r²SCAN gives MgPt₂In (space group P4/mmm, #123) a reflectance (450 nm) of 55 %, a reflectance (550 nm) of 52 %, a reflectance (633 nm) of 56 % and a reflectance (650 nm) of 57 %.
r²SCAN predicts that Ta₂Ni₉Ir (space group P1̄, #2) has a formation energy of -0.16 eV per atom.
r²SCAN predicts that niobium(III) nitride (space group P6̄2m, #189) has a width of hyperbolic range of 0.00 eV and a mean interband ε2 from 800 to 2500 nm of 17.
r2SCAN with spin–orbit coupling predicts that LaSb₃O₉ (space group Cmcm, #63) has a r2SCAN gap with the coupling of 2.46 eV.